DFT results

At the DFT (PBEsol) level, monoclinic Ca4SiGe3 (Cm) shows a formation energy from the elements of -0.68 eV atom⁻¹.
According to DFT (PBEsol), tetragonal CuIn3Sb2Te2 (P-4m2) has a formation energy from the elements of -0.14 eV atom⁻¹.
At the PET-OMat-S (machine-learned potential) level, orthorhombic Co2NiCuAl4 intermetallic (Amm2) shows a formation energy from the elements of -0.50 eV atom⁻¹.
According to PET-OMat-S+D3(BJ) (machine-learned potential), rhombohedral Ga2SeS (R3m) has a formation energy from the elements of -0.63 eV atom⁻¹.
According to SevenNet-l3i5 (machine-learned potential), Pd3Si4 (C2/m) has a formation energy from the elements of -0.35 eV atom⁻¹.
According to r2SCAN meta-GGA, triclinic ScBiS3 (scandium bismuth sulfide) (P-1) (P-1 chemical order, 75% hetero-pairs) has a formation energy from the elements of -1.24 eV atom⁻¹.
According to rVV10, trigonal Sn2SiSSe5 (P3m1) has a formation energy from the elements of -0.25 eV atom⁻¹.
At the DFT (PBEsol) level, rhombohedral B2AsSb (R3m) shows a formation energy from the elements of 0.23 eV atom⁻¹.
At the r2SCAN meta-GGA level, CaTiPb2O6 (F-43m) shows a formation energy from the elements of -2.15 eV atom⁻¹.
At the optB88-vdW level, orthorhombic Sr2Cu2SnGe3 (strontium copper tin germanide) (Amm2) shows a formation energy from the elements of -0.40 eV atom⁻¹.
According to HSE06 hybrid DFT, monoclinic LiSeO2F (P21/m) has a formation energy from the elements of -1.54 eV atom⁻¹.
According to r²SCAN+rVV10, trigonal Ni2Au2In5Bi intermetallic (P3m1) has a formation energy from the elements of -0.08 eV atom⁻¹.